Calculated properties

K2Np2S5 [Cmce]
functional: HSE06
computed least direct gap: 0.67 eV

C8H15F3N4O4 [P21]
functional: HSE06
computed least direct gap: 6.58 eV
computed band gap with spin-orbit coupling: 6.57 eV

C3H14FInN2O6P2 [P-1]
functional: HSE06
computed least direct gap: 6.91 eV
computed band gap with spin-orbit coupling: 6.89 eV

ThCuKSe₃ [Cmcm, no. 63]
functional: r²SCAN+rVV10
computed least direct gap: 1.94 eV
computed band gap with spin-orbit coupling: 1.87 eV

Cs2NaErCl6 [Fm-3m]
functional: GW (G0W0@r²SCAN)
remark: 4f levels left out
computed least direct gap: 8.67 eV
quasiparticle weight at valence top: 0.81
quasiparticle weight at conduction bottom: 0.87

SrMo₂O₁₂As₂ [P2₁/c, no. 14]
functional: HSE06
computed least direct gap: 4.43 eV
computed band gap with spin-orbit coupling: 4.34 eV

WBiNaTeO₈ [I4̄, no. 82]
functional: r2SCAN
computed least direct gap: 3.42 eV
computed band gap with spin-orbit coupling: 3.11 eV

MnCoLaSrO₆ [Cm, no. 8]
functional: HSE06
computed least direct gap: 2.53 eV

C₁₁H₁₂ClN₃O [P1̄, no. 2]
functional: HSE06
computed least direct gap: 3.27 eV
computed band gap with spin-orbit coupling: 3.24 eV

ordered MgTe₀.₅Se₀.₅ [Cm, no. 8]
functional: HSE06
computed least direct gap: 3.06 eV
computed band gap with spin-orbit coupling: 2.89 eV
computed least direct gap with spin-orbit coupling: 2.89 eV

YBiB₂O₆ [R3̄, no. 148]
functional: HSE06
computed least direct gap: 5.27 eV
computed band gap with spin-orbit coupling: 4.32 eV
computed least direct gap with spin-orbit coupling: 4.42 eV

MnYbNaS₃ [P2₁/m, no. 11]
functional: HSE06
computed least direct gap: 0.56 eV